DFT results

According to LDA, Mg3V2O8 (R-3m) has a volume of 10.7 Å³/atom. At the rev-vdW-DF2 level, Bi5SbS9 (Cm) shows a volume of 25.9 Å³/atom. According to r²SCAN, Ga4NbVP2O16 (No. 82) has a volume of 17.3 Å³/atom. According to HSE06, NbMo2Pt2Si6 (No. 8) has a volume of 14.3 Å³/atom.